formula & functional & remark & ΔE$_{f}$ (vs. CH$_{4}$(g), NH$_{3}$(g), H$_{2}$(g)) [eV] \\
\hline
CNH$_{2}$ adsorbed on the Ru (10-15) facet & RPBE//rev-vdW-DF2 & the same calculation in rev-vdW-DF2 missed its lab check & 1.29 \\